formula & symmetry & method & cohesive energy [eV atom⁻¹] \\
\hline
In$_{2}$SeCl$_{4}$ & I4/mmm, no. 139 & AFQMC & 2.573 \\
PbSnSe2 & Cm & AFQMC & 3.493 \\
CaAl$_{2}$S$_{4}$ (calcium thioaluminate) & I422, no. 97 & AFQMC & 4.657 \\
Mg3MoO6 & R3 & AFQMC & 5.368 \\